Task: estimate the optB88-vdW+U result for PbHgI4 in P3m1.
Answer: hole mass (harmonic mean over directions) 0.818 m_e

Task: estimate the LDA result for aluminum monosulfide in #186.
Answer: hole mass (harmonic mean over directions) 0.575 m_e